Calculated properties

α-cristobalite SiO₂(101) surface with 4.9 single silanol groups per nm², Ru atom (in HORu; bonded to O, and to 3 O of the surface) of the adsorbed product of the step O-Ru(C5H5)* + H2O → O-Ru(OH)* + CpH (earlier: RuCp2 binds at O-H and loses Cp as CpH), surface coverage 0.61 nm⁻² by r2SCAN+rVV10 (remark: another spin state is lower; the product may have lower forms) -> r(Ru-O) 1.93 Å, distance from Ru to the nearest surface O atom 2.00 Å, longest Ru–O(surf) bond length 2.15 Å, height z (z = 0 at the top heavy atom of the adsorbate-free surface) -0.1 Å